Computed values

Sb2AsS2 (space group C2/m) (at 2 GPa) was studied in r2SCAN+D3(BJ), where its maximum distance from S to its first-shell neighbors equals 2.687 Å and its ΔV/V equals -5.252 %.
Within GGA-PBEsol, K₂SCl₆ (space group Fm3̄m, cubic) is found to have an electron effective mass m* of 0.48 m0.